Computed values

* bare (110)-oriented tungsten surface, surface W atom (bonded to H and 10 W, and to B of the adsorbate; level with the adsorbate-free surface's top heavy atom; one of 2 alike) beside reacted B2H6 (split into BH3 (on W), BH2 (on W) and H (on W)), adsorbed at a surface density of 0.88 × 10¹⁴ per cm²: r2SCAN ΔSCF on r2SCAN+rVV10 geometries (remark: its lab check passed, but had no case like this; other products may be lower) W 4f7/2 binding energy (referenced to the Fermi level, calibrated to one measured line) 31.13 eV, XPS chemical shift of W 4f7/2 from the substrate component -0.26 eV, initial-state contribution to the substrate-referenced tungsten 4f7/2 binding-energy shift -0.18 eV, W 4f7/2 XPS shift due to final-state effects, measured from the substrate's own peak -0.08 eV